a-InGaZnO4 (cooling rate 3 K/ps), In atom (neighbours O at 2.05, 2.10, 2.14, 2.25 and 2.29 Å; H at 1.97 Å; nearest metal Ga at 2.96 Å; 1.97 Å from the defect) at an O vacancy holding two H (charge 0; as two H on metals; the missing O was bonded to 3 In and 1 Zn; nearest metals Zn at 1.9 Å, In at 2.2 Å, In at 2.2 Å, In at 2.3 Å and Ga at 3.1 Å)
functional: r2SCAN meta-GGA
remark: such values missed their lab check, which had only other elements; a learned potential made the glass
¹¹⁵In quadrupolar coupling constant C_Q: -155 MHz
EFG asymmetry parameter η: 0.31

a-In–Ga–Zn–O with cation ratio In:Ga:Zn = 5:1:3, In atom (bonded to 5 O; 3.46 Å from the defect) at an O vacancy holding one H (charge +1; as H on metal; the missing O was bonded to 3 In and 1 Zn; nearest metals Zn at 1.8 Å, In at 2.2 Å, In at 2.3 Å, In at 2.5 Å and In at 3.6 Å)
functional: LAK on r2SCAN geometries
remark: such values missed their lab check, which had only other elements; a learned potential made the glass
¹¹⁵In quadrupolar coupling constant C_Q: -327 MHz

a-In–Ga–Zn–O with cation ratio In:Ga:Zn = 2:1:1, In atom (bonded to 6 O; 3.20 Å from the defect) at interstitial H (charge -1; as a hydroxyl; nearest metals In at 2.5 Å, Zn at 2.6 Å, Ga at 2.6 Å, In at 2.6 Å and In at 3.0 Å)
functional: r2SCAN meta-GGA
remark: such values missed their lab check, which had only other elements; a learned potential made the glass; it may ionize in a larger cell; metals trap two of the electrons, and in HSE06 such forms are almost never as stable as charge +1; includes a lasting rearrangement of the glass
¹¹⁵In quadrupolar coupling constant C_Q: -143 MHz
EFG asymmetry parameter η: 0.40